Simulation summary

Compound, Space group, Method, Volume [Å³/atom]
FeGaAlO4, "Imma, orthorhombic", PBE+U, 10.4